At the HSE06 level, S on O's site next to Ta on Hf's site in monoclinic HfO2 in P21/c (charge 0, spin 1/2, on the O site with 3 Hf at a mean 2.08 Å, about C1 symmetry, nucleus: O with 1 Ta at 2.11 Å and 3 Hf at 2.14 to 2.25 Å, 2.11 Å from the atom with the most spin) (remark: the sign means little, as η is near 1) shows a quadrupole coupling eQVzz/h of ¹⁷O of -0.84 MHz and a field-gradient asymmetry η of 0.96.